Calculated properties

When an O vacancy with added H near the interface of amorphous HfO2 on amorphous SiO2 (model 2) (0.3 Å into the amorphous HfO2 from interface 1) is calculated with hybrid DFT (HSE06) (remark: one site in one model; a lower structure may be missing; not checked against measurements), the reaction energy of passivation with H2 as the atomic reservoir, EF at midgap of amorphous HfO2 (negative if exothermic) is -0.11 eV.
We ran HISS on the Ge-Ge + H complex at a regular bond near the nitrided GeO2/Ge(001) interface (1.1 Å into the Ge from interface 2) (remark: one site in one model; the passivant doesn't stay bonded at the defect; not checked against measurements) and found that its ΔE_pass (molecular H2 reference, EF at Ge midgap, negative if exothermic) is 0.09 eV.
We ran hybrid DFT (HSE06) on C on O's site with added H near the interface of amorphous Al2O3 on amorphous InGa3Zn2O8 (1.0 Å into the amorphous InGa3Zn2O8 from interface 1) (remark: one site in one model; includes a wider rearrangement of the stack; an unsure charge correction; the passivant doesn't stay bonded at the defect; its depth differs with its charge; not checked against measurements) and found that its reaction energy of passivation with H2 as the atomic reservoir, EF at midgap of amorphous InGa3Zn2O8 (negative if exothermic) is -2.01 eV.
We ran HISS on B on C's site with added H near the interface of SiO2 on 4H-SiC(11-20) (2.2 Å into the 4H-SiC from interface 1) (remark: one site in one model; not checked against measurements) and found that its passivation reaction energy Er w.r.t. H2 molecules, with the Fermi energy at the centre of the 4H-SiC band gap (negative values exothermic) is -0.46 eV.
We ran DFT (r2SCAN) on an O vacancy with added 2 H near the interface of SiO2 on Si(001) (model 3) (0.3 Å into the Si from interface 1) (remark: one site in one model; not checked against measurements) and found that its ΔE_pass (molecular H2 reference, EF at Si midgap, negative if exothermic) is -0.43 eV.
When In on Si's site with added H near the interface of pseudomorphic Si0.75Ge0.25 on Si(001) (3.4 Å into the Si from interface 1) is calculated with HISS (remark: one site in one model; not checked against measurements), the final-minus-initial energy of the passivation reaction, exchanging atoms with molecular H2, at EF = Ev + Eg/2 of Si0.75Ge0.25 is 0.51 eV.
When an H-containing O vacancy near the interface of Al2O3 on an In-terminated InP(001) surface (0.1 Å into the amorphous Al2O3 from interface 1, the upper cation-terminated (001) face of InP against Al2O3) is calculated with hybrid DFT (HSE06) (remark: one site in one model; includes a wider rearrangement of the stack; the passivant doesn't stay bonded at the defect; a nearby site is lower; a lower state of another sort isn't counted; not checked against measurements), the final-minus-initial energy of the passivation reaction, exchanging atoms with molecular H2, at EF = Ev + Eg/2 of InP is -1.40 eV.
We ran HISS on the sulfur vacancy with an added hydrogen atom near the interface of amorphous HfO2 deposited on monolayer MoS2 (1.5 Å into the monolayer MoS2 from interface 1) (remark: one site in one model; the passivant doesn't stay bonded at the defect; a broken-symmetry spin state; its depth differs with its charge; not checked against measurements) and found that its reaction energy for passivation exchanging atoms with gas-phase H2, Fermi level at mid-gap of monolayer MoS2, exothermic negative is -1.77 eV.